Calculated properties

r2SCAN+rVV10 gives LuAcCl6 (P-6) a mean atomic volume of 25.5 Å3/atom.

r2SCAN+D4 gives PtC2O2Cl2 (Cmcm) a mean atomic volume of 23.6 Å3/atom.

DFT-r2SCAN predicts that Th2Fe2Co9Ni6 (R-3m) has a mean atomic volume of 12.9 Å3/atom.

DFT-r2SCAN gives Mn2PtO6 (P4_2/mnm) a mean atomic volume of 9.7 Å3/atom.